First-principles data

We ran r²SCAN on CaMg5Bi3 (C2/c) and found that its formation energy from the elements is -0.43 eV atom⁻¹.

When ZnNbF6 (P42nm) is calculated with r²SCAN, the formation energy from the elements is -2.96 eV atom⁻¹.

We ran r²SCAN on Ba5SrAuScHf2Ti2O18 (I-4m2) and found that its formation energy from the elements is -3.12 eV atom⁻¹.

We ran r2SCAN+rVV10 on Co2PdBi (Pmc21) and found that its formation energy from the elements is -0.09 eV atom⁻¹.

When CuOsO3 (C2/m) is calculated with r2SCAN+U, the formation energy from the elements is -0.90 eV atom⁻¹.

We ran r²SCAN on Fe5OsAl2 (P42/mcm) and found that its formation energy from the elements is -0.17 eV atom⁻¹.

When YAg3PdO4 (Cmce) is calculated with r²SCAN, the formation energy from the elements is -1.27 eV atom⁻¹.

We ran r2SCAN+rVV10 on ZrSe4 (P-1) and found that its formation energy from the elements is -0.97 eV atom⁻¹.

When Ga2GeO5 (P2/m) is calculated with r²SCAN, the formation energy from the elements is -1.98 eV atom⁻¹.

When TiFe2ZnC2 (P63/mmc) is calculated with r²SCAN, the formation energy from the elements is -0.17 eV atom⁻¹.

When IrSbTe4 (Pc) is calculated with r2SCAN+rVV10, the formation energy from the elements is -0.14 eV atom⁻¹.

We ran r²SCAN on Ni6Si2B (P-62m) and found that its formation energy from the elements is -0.47 eV atom⁻¹.